{"formula": "reaction CO* → C* + O* on Si-terminated NbSi2(10-12) precovered with 11.7 O per nm²", "case": "supercell area of 1.53 nm²", "xc": "harmonic transition-state theory on r²SCAN+rVV10//rev-vdW-DF2", "remark": "the same calculation in rev-vdW-DF2 missed its lab check on clean surfaces' barriers; the layer has a lower arrangement that the search missed; the surface itself rearranges; may include a further rebuilding of the surface; any barrier to entering the layer is left out", "log10 γ (reaction probability per gas-phase collision with the surface, no blocking by the layer, 300 °C)": 0.0}
{"formula": "reaction Cu(hfac)(cod)* → Cu(hfac)* + cod* on Al-terminated θ-CuAl2(001) precovered with 21.9 Cu per nm²", "case": "1.83 nm² cell, cod: 1,5-cyclooctadiene, hfac: hexafluoroacetylacetonate", "xc": "harmonic transition-state theory on r²SCAN+rVV10//rev-vdW-DF2", "remark": "the same calculation in rev-vdW-DF2 missed its lab check on clean surfaces' barriers; the barrier may be far too high, as the path may not begin at the reactant's lowest pose; counts from the reactant's rearranged layer; the top may be too high, as its layer is in a higher form than the reactant's; the layer is metastable; only an estimate, as no saddle converged; may be too fast, as any rise to the separated fragments isn't counted", "base-10 logarithm of the reactive sticking coefficient at 300 °C": 0.0}